r²SCAN+rVV10 gives the reaction Hf-N + H2 → Hf-H + H-N of one molecule with one Hf-N bond in amorphous Hf2Si2O5N2 network (attack on Hf bonded to 5 O and 3 N, cleaving one typical 2.41 Å bond to N that carries 2 Si and 2 Hf, at 90°, 97° and 129° to that bond) (remark: a learned potential made the glass; other bonds change too; rough, as the saddle's unstable mode wasn't resolved; the attacked bond doesn't fully break; the product is barely a minimum) a zero-point energy (ZPE) contribution to the transition state energy, referenced to the isolated molecule and the empty glass of 0.18 eV. B3LYP-D4/C-PCM gives the first transition state in the aqueous cleavage of the Ge-Ge bond of Ge(GeH3)(OH)2-GeH3 (a cluster model of germanium) by HF2⁻ (4 further explicit waters, etchant at 1 mol/L, associative path; at this point: Ge-F forms) a distance between the central Ge and the leaving Ge of 2.449 angstrom, a magnitude of the imaginary wavenumber of 62 cm-1, an internuclear distance of the nascent Ge–F bond of 2.669 angstrom and an angle between the incoming and leaving groups at the reaction center of 88 °. r²SCAN+rVV10 predicts that a surface O atom (bonded to 2 Zr, and to Si of the adsorbate; 0.1 Å above the adsorbate-free surface's top heavy atom) beside intact adsorbed Si2Cl6 on bare m-ZrO2(-111) surface (adsorbed at an areal density of 0.75/nm²) (remark: at best metastable, as a reacted form is lower) has a shortest O-Zr bond distance of 2.16 angstrom, an O-Zr bond length (max) of 2.25 angstrom and a r(O_surf–Si_ads) of 1.68 angstrom. LAK on r²SCAN geometries predicts that an O atom (bonded to 3 Ga; to 2 Ga without the defect; 2.82 Å from the defect) at an O vacancy holding one H (charge +1; as H on metal; the missing O was bonded to 3 Ga; nearest metals Ga at 1.6 Å, Ga at 1.9 Å, Ga at 3.0 Å, Ga at 3.2 Å and Ga at 3.6 Å) in amorphous Ga-Zn-O with Ga:Zn = 5:1 (remark: such values missed their lab check; a learned potential made the glass; includes a lasting rearrangement of the glass) has a ¹⁷O quadrupole coupling C_Q (eQV_zz/h) of 6.21 MHz. RPBE on r²SCAN geometries predicts that zinc on the tantalum site (ZnTa) in Ta4N3 in I4/mmm (B1-derived structure with ordered vacancies, energetically preferred inequivalent site) (remark: not checked against measurements) has a Zn impurity formation energy, referenced to bulk Zn and bulk Ta of 1.62 eV. harmonic transition-state theory on rev-vdW-DF2 gives bond cleavage in SiCl4* forming SiCl3* + Cl* on Si-terminated tetragonal WSi2(112) after preadsorption of 4.8 Cl atoms nm⁻² (lateral cell area: 1.24 nm²) (remark: this method missed its lab check on clean surfaces' barriers; the barrier may be too high, as the path starts above the reactants' lowest state; the surface itself rearranges; the layer rearranges into a higher form than its reference, and a lower one may exist) a log10 of the forward rate coefficient in s⁻¹ at 200 °C of -5.6, a log10 of the forward rate coefficient in s⁻¹ at 300 °C of -2.5, a log10 of the forward rate coefficient in s⁻¹ at 400 °C of -0.4 and a log10 of the probability of reaction per impinging gas molecule at 300 °C, provided the layer does not block it of -16.4. r²SCAN+rVV10 gives a polar orthorhombic Hf0.5Zr0.5O2(111) thin film (space group Pca2_1) with iridium (111) top and bottom electrodes shorted together (thickness 10 cation planes, ordered alloy, fcc Ir electrodes strained onto the film, abrupt single-domain, P with respect to cubic fluorite, at the electrode the polarization points toward) (remark: not checked against measurements) an areal density of Hf(film)–Ir(electrode) contacts of 13.3 per nm², a minimum distance between Hf in the film and Ir in the electrode of 2.95 angstrom and an average contact length d_avg from hafnium in the film to iridium in the electrode of 3.28 angstrom. r²SCAN on HSE06 geometries predicts that the hafnium-fluorine pair (HfLa–FO) in hexagonal lanthanum(III) oxide in P-3m1 (charge -1, spin 1/2, on the O site with 6 La at a mean 2.73 Å, about C1 symmetry, nucleus: F with 5 La at 2.59 to 2.95 Å and 2 O at 2.92 to 2.97 Å, part of the defect, 2.76 Å from the atom with the most spin) (remark: the cell is far too small for this state) has a net spin within the atom's Voronoi cell of 0.002 electrons. DD-PBE0 on HSE06 geometries predicts that the yttrium-tantalum pair (YHf–TaHf) in hafnium dioxide in Pca21 (charge -1, spin 1/2, about C1 symmetry, nucleus: Ta with 7 O at 1.95 to 2.29 Å, part of the defect and with the most spin) (remark: transition-metal guests' couplings missed their lab check; much of the isotropic part may be the PAW potential's error; the PAW potential made test molecules' isotropic parts too large; the electron may be partly the host's own; the orbital term is left out, and may be large; the isotropic part lacks core polarization) has an isotropic hyperfine coupling constant of ¹⁸¹Ta of -551 MHz. harmonic transition-state theory on r²SCAN+rVV10//rev-vdW-DF2 gives the reaction Hf(CH3O)(MeCp)2(NH)* → Hf(CH3O)(MeCp)2* + NH* on Hf/N-terminated HfN(100) (remark: the same calculation in rev-vdW-DF2 missed its lab check on barriers) a log10 of the forward rate coefficient in s⁻¹ at 200 °C of -1.2, a log10 of the forward rate coefficient in s⁻¹ at 300 °C of 1.0, a log10 of the forward rate coefficient in s⁻¹ at 400 °C of 2.6 and a log10 of the reverse rate constant in s⁻¹ at 300 °C, per site at unit coverages of 10.9. r²SCAN-D4/SMD//B3LYP-D4 predicts that the aqueous cleavage of the Sn-O bond of Sn(OH)-OSnOH (a cluster model of SnO) by HF2⁻ (3 further explicit waters, etchant at 1 mol/L, a path on which the metal first binds the new group) (remark: this method missed its lab check; rough, as its top isn't a saddle; the metal has fewer neighbors than in many solids, so may react far more easily than its film; the metal may hold too few waters; ωB97M-V's barriers on metals are below measured ones; forms with a further bridge, which can be much lower, were left out) has an activation free energy at 25 °C (largest rise from the reactants or any earlier minimum) of 26.5 kJ/mol and a log10 of the Eyring rate constant per bond (s⁻¹) at 25 °C and 1 M etchant of 8.1. r2SCAN gives an O atom (bonded to 2 In and 1 Zn; 2.77 Å from the defect) at two interstitial H from a split H2 (charge 0; as one H on metal and a hydroxyl; the metals nearest to either H are Zn at 1.6 Å, Zn at 1.7 Å, In at 2.6 Å, Zn at 2.6 Å and In at 2.6 Å) in amorphous In-Zn-O with In:Zn = 2:1 (remark: not checked against measurements; a learned potential made the glass; with the core hole its sign may differ) an initial-state contribution to the O 1s binding energy shift from the average over O atoms in the defect-free film of 0.09 eV and an initial-state O 1s core-level binding energy shift relative to the same atom in the defect-free structure of 0.05 eV. RPBE ΔSCF on r²SCAN+rVV10 geometries gives a Si atom (bonded to 3 Cl and Si; one of 2 alike) of intact adsorbed Si2Cl6 on clean W(110) (adsorbed at an areal density of 0.88/nm²) (remark: its lab check passed, but had no case like this; at best metastable, as a reacted form is lower) a Si 2p3/2 core-level binding energy (CLBE, Fermi-level reference, aligned to one measured peak) of 102.41 eV. PBEsol ΔSCF on r²SCAN+rVV10 geometries predicts that an N atom (in C8H23N4Ta; bonded to 2 C and Ta) of the adsorbed product of the step O-Ta(NMe2)4* + H → O-Ta(NMe2)3(NMeCH2)* + H2 (earlier: Ta(NMe2)5 binds at O-H and loses NMe2 as HNMe2) on α-cristobalite SiO2(101) with 4.9 single silanols per nm² (coverage 0.61 per nm²) (remark: not checked against measurements; the product may have lower forms) has a N 1s core-level shift referenced to N with 2 C neighbours and one Ta neighbour in Ta(NMe2)5 vapour, averaged over 5 such atoms of 1.10 eV. r²SCAN+rVV10 gives NH2 adsorbed on bare WC(0001), ending in W (coverage 1.14 per nm², intact) (remark: at best metastable, as a reacted form is lower in r2SCAN+rVV10) a Bader charge on the adsorbate (net, positive for electron loss) of -0.59 e, an adsorption-induced work function change of -0.66 eV and an absolute Hirshfeld spin moment of the adsorbate of 0.00 μ_B. DD-RSH-CAM gives an interstitial manganese atom (Mn_i) in cristobalite-like germanium(IV) selenide in I-42d a d_min(Mn–Se), q = +2 of 2.61 angstrom, a d_min(Mn–Se), q = 0 of 2.52 angstrom and a d_min(Mn–Se), q = -2 of 2.52 angstrom. G0W0@ωB97X-D3(BJ)//ωB97X-D3(BJ) gives gaseous IrCp(C2Me2) (name: (2-butyne)(cyclopentadienyl)iridium) (remark: not checked against measurements) a BE of occupied level 1 (levels counted from the highest, degeneracies grouped) of 7.9 eV, a BE of occupied level 2 (levels counted from the highest, degeneracies grouped) of 7.9 eV, a BE of occupied level 3 (levels counted from the highest, degeneracies grouped) of 8.0 eV, a BE of occupied level 4 (levels counted from the highest, degeneracies grouped) of 9.0 eV, a BE of occupied level 5 (levels counted from the highest, degeneracies grouped) of 9.9 eV and a BE of occupied level 6 (levels counted from the highest, degeneracies grouped) of 10.9 eV. RPBE//rev-vdW-DF2 gives the reaction CH3CH2OH* → CH2CH2OH* + H* on Ir(111) precovered with 2.5 Me-amd per nm² (1.61 nm² cell, Me-amd: N,N'-dimethylacetamidinate) an energy barrier for the surface reaction from the adsorbed initial state of 1.45 eV and a reverse reaction barrier with respect to separately adsorbed products of 0.52 eV. HSE06 on r²SCAN geometries predicts that a Ga atom (bonded to 6 O; 3.74 Å from the defect) at interstitial H (charge -1; as H on metal; nearest metals Ga at 1.7 Å, In at 1.8 Å, Ga at 2.3 Å, In at 2.8 Å and Ga at 3.6 Å) in amorphous In-Ga-O with In:Ga = 1:5 (remark: such values missed their lab check; a learned potential made the glass; usually not the lowest form at this charge) has a C_Q(⁷¹Ga) of 8.4 MHz. r²SCAN+rVV10 gives a shorted capacitor of polar (Pca21) Hf0.5Zr0.5O2 (001) between W(110) electrodes (8 cation planes thick, ordered alloy, bcc W strained to fit the film, abrupt single-domain model, polarization counted from cubic fluorite, with 1/2 O removed for each outermost cation at its top interface, polarized away from the top interface) (remark: not checked against measurements) a normal component of the electric field within the film (negative if directed against the polarisation) of 2.9 MV/cm. detailed balance with unit sticking on optB88-vdW//rev-vdW-DF2 predicts that Al(acac)Cl2 adsorbed on Al/Cu-terminated η2-CuAl(001) (axes b < c < a) (acac: acetylacetonate) (remark: the same calculation in rev-vdW-DF2 missed its lab check on binding energies) has a base-10 logarithm of the desorption rate constant in s⁻¹ at 200 °C of -7.9, a base-10 logarithm of the desorption rate constant in s⁻¹ at 300 °C of -3.1 and a base-10 logarithm of the desorption rate constant in s⁻¹ at 400 °C of 0.2. rev-vdW-DF2//r²SCAN+rVV10 predicts that the reaction O-H* + Ga(acac)3 → O-Ga(acac)2* + Hacac (first ligand exchange) on hydroxylated β-Ga2O3(010), with 5.8 terminal OH and 5.8 bridging OH per nm² (1.37 nm² cell) (remark: r2SCAN+rVV10 missed its lab check on barriers) has an E_a (relative to the adsorbed state) of 0.90 eV, a transition-state energy relative to the separated reactants of -0.28 eV and a reverse barrier (from the adsorbed state) of 0.83 eV. ωB97M-V/SMD//B3LYP-D4 with no outer waters predicts that the aqueous conversion of [NbO(C2H4NO2)(C2H5NO2)(OH)2] (distorted octahedral, singlet, ligand bound by 1 amine N and 2 carboxyl O, protonated at amine N) to [NbO(C2H4NO2)2(OH)] (octahedral, singlet, ligand bound by 2 amine N and 2 carboxyl O) (balanced by liquid water; ligand, in any protonation state: glycinate) (remark: not checked against measurements) has a ΔG°(25 °C) of 6.2 kJ/mol. r2SCAN predicts that Bi substituting for Ta in amorphous Ta50C25N25 (site-averaged) (remark: not checked against measurements; a learned potential made the glass; only 1 site gave a value; sites were chosen for an easy hop of the host's atom) has an energy barrier for hopping into an adjacent Ta vacancy of 0.13 eV.